formula & system & method & remark & result \\
\hline
tetragonal (P42/nmc) HfO2 with uncompensated vacancies on 1.56% of the O sites & clamped to the polar phase's (111) plane at +2% biaxial strain, in its own lowest orientation, Hf32O63 cell & r2SCAN+rVV10 & this method missed its lab check; the tetragonal cell is distorted, and is tetragonal only on average & direction-averaged clamped-strain static permittivity 32.9; out-of-plane static permittivity at fixed strain, fourfold axis about 55° from the film normal 26.2; smallest eigenvalue of the static ε_r tensor at zero strain change 17.4; intermediate principal static dielectric constant at constant strain 30.5; largest principal low-frequency dielectric constant, clamped (fixed strain) 51.0 \\
monoclinic (P21/c) ZrO2 where La occupies 3.12% of the cation sites and Cl occupies 1.56% of the anion sites & fully relaxed, single Zr31LaO63Cl SQS & r2SCAN+rVV10 & - & direction-averaged clamped-strain static permittivity 20.6; smallest eigenvalue of the static ε_r tensor at zero strain change 17.0; intermediate principal static dielectric constant at constant strain 21.3; largest principal low-frequency dielectric constant, clamped (fixed strain) 23.4 \\